Calculations on ordered Cu2Si0.5Ge0.5Te3 (space group Cm) ((100) in-plane biaxial strain of -2.4%) with MS-PBEl yield a calculated bandgap energy of 0.00 eV.
With r2SCAN+rVV10, we obtain for V2Sn3S6Se4 (space group P3m1) an electron spin polarization in an energy window around EF of 69.32 % and a highest spin magnetic moment among all atomic sites of 1.400 μ_B.
Calculations on SnCoMg (space group P4/nmm) (lattice fixed to that of MgCoGe) with DFT-HSE06 yield a density of states within about 0.2 eV of the Fermi energy of 0.295 states/eV per atom, a C11 of 275.3 GPa, a C12 of 125.1 GPa, a C13 of 89.67 GPa, a C33 of 263.4 GPa and a C44 of -15.62 GPa.
Calculations on C6H8Cl2N2Ni (space group P2/c) (P = 3 GPa) with rVV10 yield a calculated direct gap Eg,dir of 0.586 eV.